TaW in Cmmm by r2SCAN+rVV10 → magnetic moment 0.00 μ_B/atom
Cd2Pb2SbP3 in C2 by r2SCAN+rVV10 → magnetic moment 0.00 μ_B/atom